First-principles data

We ran HSE06 on the B(C)–Ge(C) complex in diamond (carbon) (charge 0, spin 1/2, about C3v symmetry, nucleus: C with 4 C at 1.52 to 1.56 Å, 4.23 Å from the atom with the most spin, mean of 3 alike) and found that its isotropic ¹³C hyperfine coupling a is 6.50 MHz, its axial ¹³C hyperfine coupling b (A∥ = a + 2b) is 2.45 MHz, its net spin on the atom (in its Voronoi cell) is 0.017 electrons, its net s spin on the atom (in its PAW sphere) is 0.001 electrons and its net p spin on the atom (in its PAW sphere) is 0.011 electrons.
We ran r2SCAN on HSE06 geometries on the Al(Si)–B(C) complex in 4H-silicon carbide (4H polytype, charge +1, spin 1/2, on the hexagonal site of Si and the quasi-cubic site of C, about Cs symmetry, nucleus: C with 3 Si at 1.86 to 1.89 Å and 1 Al at 1.93 Å, 3.38 Å from the atom with the most spin, mean of 2 alike) (remark: this charge is never the stable one; probably depends on the cell's size; a mean over unlike nuclei or directions; in a test radical the isotropic part was over 25% off the all-electron value) and found that its isotropic ¹³C hyperfine coupling a is 3.86 MHz and its axial ¹³C hyperfine coupling b (A∥ = a + 2b) is 3.19 MHz.